| crystal | system | functional | remark | result |
|---|---|---|---|---|
| T-phase (P42/nmc) HfO2 (001) film with 2 layers of metal ions and vacuum on both sides | indexed on a 3.6 × 3.6 × 5.2 Å cell, bare, held to its symmetry | one-shot HSE06 on r2SCAN+rVV10 orbitals and geometries | not checked against measurements; keeps its phase only while its symmetry is held; the k-mesh can miss a band edge | Eea relative to the bulk conduction-band edge (mean of both sides) 2.00 eV |
| AlH3(NMe3) adsorbed on Ru(0001), with a full layer of H in fcc hollows | coverage 0.99 per nm², intact | r2SCAN+rVV10 | - | E_def(surface) 1.55 eV; E_def(adsorbate) 0.90 eV; interaction energy of adsorbate and substrate frozen in their adsorbed geometries -3.89 eV; adsorption energy contribution from nonlocal vdW correlation -0.53 eV |
| alpha-quartz silicon dioxide | Ga dopant on a Si site adjacent to a N dopant on an O site (Ga(Si)–N(O)), charge 0, spin 1, about C1 symmetry, nucleus: O with 1 Si at 1.59 Å and 1 Ga at 1.77 Å, 2.86 Å from the atom with the most spin | r2SCAN on HSE06 geometries | in a test radical the isotropic part was over 25% off the all-electron value | a_iso(¹⁷O) -3.01 MHz; anisotropic ¹⁷O hyperfine coupling constant b (A∥ = a + 2b) -1.89 MHz |
| melt-quenched amorphous InGaZnO4 (quench rate 270 K/ps) | Ga atom (bonded to 5 O; 3.83 Å from the defect) at an O vacancy (charge 0; the missing O was bonded to 1 In, 2 Ga and 1 Zn; nearest metals In at 1.2 Å, Ga at 1.7 Å, Ga at 2.3 Å, Zn at 2.6 Å and In at 3.6 Å) | HSE06 on r2SCAN geometries | such values missed their lab check; a learned potential made the glass | gallium-71 quadrupolar coupling C_Q 15.5 MHz |